- rhombohedral V2Ru3Fe3 (No. 160), W substitutional on vanadium (14-fold site), site fraction 1/8: GGA-PBEsol near-Fermi-level density of states (DOS, window half-width ≈ 0.4 eV) 0.837 states/eV per atom, electron spin polarization in an energy window around EF -13.13 %, total spin moment per cell 35.59 Bohr magnetons, highest spin magnetic moment among all atomic sites 2.919 Bohr magnetons
- PtV2Te6, neutral Pt-on-V antisite in a sheet, 27-atom cell: r²SCAN near-Fermi-level density of states (DOS, window half-width ≈ 0.4 eV) 0.336 states/eV per atom, electron spin polarization in an energy window around EF 33.76 %, highest spin magnetic moment among all atomic sites 1.836 Bohr magnetons